Calculations on a sheet of CdMnCl4 (on the lattice of MgCdCl4) with PBEsol yield a maximum local spin moment of 4.429 μ_B.
Calculations on monoclinic HfNbV2O8 (space group C2/m) (+2.4% biaxial strain in the (100) plane, other dimensions held) with PBE yield a maximum local spin moment of 1.467 μ_B, an elastic strain energy of 18.46 meV atom⁻¹ and a direction-averaged in-plane stress σ$_{ip}$ (positive for tension) of 10.90 GPa.
Calculations on MnS2 (space group Pa-3) with HSE06 yield a maximum local spin moment of 1.128 μ_B. Experiment gives MnS2 (pyrite, Pa-3) an ordered moment of 5 μB (for Mn).
Calculations on VWSeTe$_3$ (space group P3m1) (+1.2% (0001) biaxial strain) with optB88-vdW yield a maximum local spin moment of 1.012 μ_B.
Calculations on VTiO$_4$ (space group Pmc2$_1$) (+2% (001) biaxial strain) with HSE03 yield a maximum local spin moment of 1.062 μ_B.
Calculations on Cr3S4-type triiron tetraselenide (ferromagnetically ordered) with HSE06 yield a maximum local spin moment of 3.146 μ_B. Experimentally, Fe3Se4 (monoclinic, pseudo NiAs type, C2/m) has an ordered moment of 2.27 μB (powder, for Fe, 4.2 K, Fe(2) site, 4(i), neutron diffraction).
With PBE+U, we obtain for monoclinic H2CoSeO5 (space group C2/c) (-3% biaxial strain in the (001) plane) a maximum local spin moment of 2.715 μ_B.
Calculations on VTiHf$_2$O$_8$ (space group Cmm2) with PBEsol yield a maximum local spin moment of 0.918 μ_B.
With HSE06, we obtain for ZnMnS$_2$ (space group Cm) (+1% (010) biaxial strain) a maximum local spin moment of 4.361 μ_B.
Calculations on Fe$_2$Ta$_2$Hf$_2$C (space group I$\bar{4}$m2) with PBE yield a maximum local spin moment of 0.040 μ_B.
Calculations on MnSbSe$_2$I (space group C2/m) ((001)-layered antiferromagnetic order) with PBE yield a maximum local spin moment of 4.267 μ_B and a ΔE vs. FM start of -36.46 meV per Mn atom.
With PBE+U, we obtain for Pb$_2$Mn$_4$O$_9$F$_2$ (space group C2/m) a maximum local spin moment of 3.230 μ_B.
With PBE, we obtain for RuMnGe$_2$Si$_2$ (space group Cmce) a maximum local spin moment of 1.570 μ_B.
With LDA+U, we obtain for CoCl$_2$ (cobalt(II) chloride) (space group P$\bar{3}$m1) a maximum local spin moment of 2.553 μ_B. Measurements on CoCl2 (rhombohedral, R-3m) find an ordered moment of 3.1 μB (for Co, neutron diffraction).
Calculations on RuLaSr$_2$O$_6$ (space group R$\bar{3}$) with PBE yield a maximum local spin moment of 1.563 μ_B.
With r2SCAN, we obtain for HfFeNaO$_4$ (space group Pmc2$_1$) a maximum local spin moment of 4.150 μ_B.